DFT results

magnesium chromium phosphide MgCr6P4 in No. 187, neutral vacancy on the P sublattice (V_{P}) (9-fold site), 33-site supercell by DFT-LDA -> N(E) within ~0.4 eV of EF 1.047 states/eV per atom, M_tot per cell 0.004 Bohr magnetons, largest local magnetic moment (spin contribution) 0.001 Bohr magnetons
PtPd2Al intermetallic in No. 140 by r2SCAN meta-GGA -> N(E) within ~0.4 eV of EF 0.549 states/eV per atom
La3Rh9B2Ge in P-3m1, neutral Rh vacancy (10-fold site), 30-atom cell by r2SCAN+D3(BJ)-ATM -> N(E) within ~0.4 eV of EF 0.492 states/eV per atom
magnesium cadmium zinc telluride MgCdZn3Te5 in No. 8, (010) slab, 4.4 Å thick by HISS+SOC -> ionization energy 6.15 eV
Y3AgZn2 intermetallic in No. 123, (110) slab, 10.0 Å thick by r2SCAN meta-GGA -> electron work function 3.48 eV
Ga3Al2P3Sb2 in R3m, (11-20) surface, 6.1 Å film by DFT-LDA -> electron affinity 5.03 eV
NbW7 in P4/mmm, Cr substituting for Nb, 1 in 4 by optB88-vdW (remark: doubtful: it includes the strain energy of another functional's geometry) -> ΔE_sub 0.66 eV
Ti3Sn2N5 in C2/m, (100) surface, 10.0 Å film by r2SCAN meta-GGA (remark: doubtful: it includes the strain energy of another functional's geometry) -> surface energy σ -0.79 J m⁻²
PdCu5Zn6 intermetallic in No. 65, neutral vacancy on the Cu sublattice (V_{Cu}) (site 2 of 3), 36 atoms per supercell, pure elements as reference by r2SCAN meta-GGA -> formation enthalpy 0.67 eV
InGaAl6Sb8 in Cm by PET-OMAD-S (machine-learned potential) -> volume 29.6 Å³ per atom
GeSi4C5 in C2 by HSE06 hybrid DFT -> theoretical widest gap in the density of states around EF 1.535 eV, theoretical energy of the lowest unoccupied state relative to the highest occupied state 1.535 eV
Ni3Cu2Al intermetallic in No. 164 by BEEF-vdW -> N(E) within ~0.4 eV of EF 0.885 states/eV per atom
lead cadmium iodide Pb2CdI6 in No. 162, freestanding sheet, thickness of 2 layers by HSE06+D3 -> energy of cleavage 0.12 J m⁻²
rutile SnO2 in P42/mnm by HSE06 hybrid DFT -> theoretical widest gap in the density of states around EF 2.861 eV, theoretical energy of the lowest unoccupied state relative to the highest occupied state 2.861 eV; vs experiment: band gap = 3.5 eV (rutile)
MgTiNi intermetallic in No. 129, (100) slab, 6.0 Å thick by r2SCAN meta-GGA -> surface energy σ 1.73 J m⁻²
Cd4ZnS4Se in No. 160 by DFT (PBEsol) -> c13 43.49 GPa, c33 102.2 GPa, c44 16.39 GPa, Poisson's ratio νH in the Hill approximation 0.360, longitudinal wave velocity of the polycrystalline aggregate 4.203 km s⁻¹, isotropic aggregate VS 1.968 km s⁻¹
CaAu6Ge2 in P4/mmm, neutral Au vacancy (12-fold site), 36-atom cell by r2SCAN meta-GGA -> average outward relaxation of the first-neighbor shell around the defect -0.079 Å, largest atomic shift in the host crystal 0.124 Å
bismuth rhodium bromide BiRhBr6 in No. 5, freestanding sheet, 1-layer-thick film by DFT-LDA -> electron affinity 4.99 eV
La4Pt3Ag intermetallic in No. 25 by r2SCAN meta-GGA -> cell parameter a 4.009 Å, unit-cell parameter b 4.657 Å, c 11.18 Å
FeRhCu2 intermetallic in No. 119 by DFT (PBEsol) -> N(E) within ~0.4 eV of EF 0.678 states/eV per atom, spin polarisation near the Fermi level -29.09 %, largest local magnetic moment (spin contribution) 2.908 Bohr magnetons
PuOI in P4/nmm, sheet, 1 layer by rev-vdW-DF2 -> magnetization M 1.67 μ_B/atom
CaZnGe in P63/mmc, neutral Ge vacancy, 24-atom cell, from the pure elements by r2SCAN meta-GGA -> formation enthalpy 2.56 eV
Au4Ag3Sn2 intermetallic in No. 12 by DFT (PBEsol) -> cell parameter a 9.003 Å, unit-cell parameter b 4.255 Å, c 8.803 Å, ρ 13.68 g/cm³, average nearest-neighbor distance 2.880 Å, conventional-cell β 103.7 °
Ta2RuCoNi4 intermetallic in No. 65 by r2SCAN meta-GGA -> bulk modulus B0 256 GPa